PBEsol on r2SCAN geometries gives Ni monovacancy in a-Zr61Ni39 (mean over sites) (remark: not checked against measurements; a learned potential made the glass; only 2 sites gave a value; sites were chosen for an easy hop of the host's atom) an energy barrier for a neighboring Ni atom to hop into the vacancy of 0.26 eV.